When the (1 0 0) face of In$_{2}$GaTe$_{3}$ (C2/m, No. 12) (6.4 Å film) is calculated with DFT-LDA, the vacuum work function is 4.80 eV.

When the (1 1 0) face of L10 CoNi (6.9 Å film) is calculated with rMGGAC (remark: doubtful: the run may have ended in a false, metastable or unconverged electronic or spin state), the vacuum work function is 4.60 eV.

We ran HSE06 hybrid DFT on the (1 1 0) face of Sc$_{8}$Hf$_{2}$Zr (P$\bar{1}$, No. 2) (8.6 Å film) and found that its vacuum work function is 3.06 eV.

When the (1 0 0) face of Ti$_{3}$In (I4/mmm, No. 139) (4.0 Å film) is calculated with DFT (PBEsol), the vacuum work function is 3.81 eV.

When a thin film exposing the (010) face of K$_{2}$N$_{2}$Cl (about 8 Å thick (on the ordered crystal's own axes), with Rb for the outermost K) is calculated with r2SCAN meta-GGA, the vacuum work function is 1.33 eV.

When the (10$\bar{1}$1) face of Mg$_{2}$Rh$_{3}$Ge$_{2}$ (R$\bar{3}$m, No. 166) (3.6 Å film) is calculated with r2SCAN meta-GGA, the vacuum work function is 3.77 eV.

When a (0001) film of Mn2Bi3 (about 9 Å thick, with Re for the outermost Mn) is calculated with DFT (PBEsol), the vacuum work function is 3.83 eV.

When the (0 0 1) face of Ra$_{2}$AuO$_{3}$ (Immm, No. 71) (20.1 Å film) is calculated with r²SCAN+SOC, the vacuum work function is 1.30 eV.

We ran HSE06 hybrid DFT on the (1 1 0) face of L21 ScPd$_{2}$Al (6.7 Å film) and found that its vacuum work function is 4.12 eV.

When the (11$\bar{2}$0) face of Ru$_{2}$IrCo$_{4}$ (R3m, No. 160) (3.9 Å film) is calculated with DFT (PBEsol), the vacuum work function is 4.56 eV.

We ran DFT (PBEsol) on the (1 1 0) face of Ag$_{2}$SbTe$_{2}$Se (Cmc2$_{1}$, No. 36) (12.4 Å film) and found that its vacuum work function is 5.08 eV.

When a thin film exposing the (110) face of Fe$_{5}$O$_{8}$ (about 10 Å thick, with Se for the outermost O) is calculated with r2SCAN meta-GGA (remark: doubtful), the vacuum work function is 6.09 eV.

We ran DFT (PBEsol) on the (100) surface of Mo3IrPt2 (P2/m) (9.7 Å film) and found that its vacuum work function is 5.17 eV.

When the (1 1 0) face of LaYAg$_{2}$ (Fm$\bar{3}$m, No. 225) (5.2 Å film) is calculated with SOGGA, the vacuum work function is 2.91 eV.

We ran DFT (PBEsol) on the (11-20) surface of MgPt2Zn2Ga2 (R-3m) (8.6 Å film) and found that its vacuum work function is 4.53 eV.

When the (10-10) surface of Sc3NiAl5 (P-62m) (17.3 Å film) is calculated with optB86b-vdW, the vacuum work function is 3.93 eV.

When the (11$\bar{2}$0) face of AlB2-type tantalum diboride (7.7 Å film) is calculated with BLYP, the vacuum work function is 4.44 eV. Experimentally, TaB2 (P6/mmm) has a work function of 4.06 eV (extrapolated to 0 K from linear high-temperature dependence).

When the (10$\bar{1}$1) face of Mn$_{2}$Fe$_{4}$Ni (R$\bar{3}$m, No. 166) (10.5 Å film) is calculated with DFT (PBEsol) (remark: doubtful), the vacuum work function is 4.60 eV.

When the (1 1 0) face of Ca$_{2}$Mg$_{3}$Y (P4/mmm, No. 123) (10.8 Å film) is calculated with HISS, the vacuum work function is 3.32 eV.

When the (1 1 0) face of NiAl$_{5}$ (P4/mmm, No. 123) (7.9 Å film) is calculated with DFT-LDA, the vacuum work function is 4.42 eV.

We ran r2SCAN meta-GGA on the (001) surface of Ti3Cu2O (P4132) (10.0 Å film) and found that its vacuum work function is 3.83 eV.

We ran DFT (PBEsol) on the (001) surface of Y5Bi4S (I4/m) (9.2 Å film) and found that its vacuum work function is 3.62 eV.

When the (1 0 0) face of Ni$_{3}$Cu$_{2}$Ga (Cmmm, No. 65) (5.5 Å film) is calculated with DFT-LDA, the vacuum work function is 5.05 eV.

We ran mBEEF on a two-dimensional crystal of Zr$_{2}$TaS$_{6}$ and found that its vacuum work function is 5.47 eV.